Calculated properties

At the HSE level, a Sc dopant on a Hf site neighboring a N dopant on an O site in monoclinic HfO2 (remark: N_O–Sc_Hf(+4) has rearranged away from the named sites; the host may rearrange around N_O(+6); N_O(+6) may not be converged; the host may rearrange around Sc_Hf(+1)) shows a pair binding energy (energy cost of separating the pair) for Fermi level at the host's own trapped hole's level of 1.15 eV.